{"formula": "Ir2MnHf", "sg": "No. 225", "case": "Ru_Ir defect, 1 out of 16", "xc": "DFT-r2SCAN", "substitution energy [eV]": 0.31}
{"formula": "Pt3CuAl6", "sg": "P3m1", "case": "(11-20) surface, 6.3 Å film", "xc": "DFT-HSE06", "remark": "doubtful: it includes the strain energy of another functional's geometry", "surface energy [J/m2]": 1.49}
{"formula": "ScY2Ge2(100) slab", "sg": "No. 127", "case": "3.6 Å thick layer", "xc": "DFT-r2SCAN", "work function [eV]": 3.03}
{"formula": "Ni6GeTe2", "sg": "I4mm", "case": "(100) surface, 3.7 Å film", "xc": "DFT-HSE06", "computed band gap [eV]": 0.00}
{"formula": "platinum disulfide", "case": "freestanding sheet", "xc": "DFT-PBEsol", "ionization potential [eV]": 6.35}
{"formula": "Ga2IrO6", "sg": "No. 58", "xc": "DFT-PBEsol", "remark": "without LO-TO splitting", "highest zone-center phonon [cm-1]": 725}
{"formula": "AuNb3", "sg": "No. 123", "case": "Cd_Au defect, 1 out of 8", "xc": "MACE-MPA-0 (machine-learned potential)", "substitution energy [eV]": 0.75}
{"formula": "CaRbCO3F", "sg": "No. 187", "xc": "r2SCAN+D3(BJ)-ATM", "electron effective mass [m_e]": 0.57}
{"formula": "FeMn3Ca2C4", "sg": "No. 5", "xc": "DFT-PBEsol", "density of states within about 0.4 eV of the Fermi level [states/eV per atom]": 0.730, "spin polarisation near the Fermi level [%]": -27.53, "largest spin moment on one atom [μB]": 0.838, "energy of mixing from CaFe2C2 and CaMn2C2 in the Fddd structure [meV/atom]": 3.978}
{"formula": "V4CoOs3", "sg": "Im-3m", "xc": "DFT-r2SCAN", "density of states within about 0.4 eV of the Fermi level [states/eV per atom]": 0.749, "spin polarisation near the Fermi level [%]": 49.36, "largest spin moment on one atom [μB]": 1.669}
{"formula": "NbZrHf2N4(100) slab", "sg": "No. 119", "case": "4.5 Å thick layer", "xc": "DFT-HSE06", "work function [eV]": 2.51}
{"formula": "Al3As2Sb", "sg": "No. 186", "case": "v_Sb^{0} defect, supercell size: 48 atoms", "xc": "DFT-PBEsol", "remark": "doubtful: the moment doesn't fit the electron count, so bands are partly filled on this k-mesh", "computed gap between filled and empty levels [eV]": 0.000}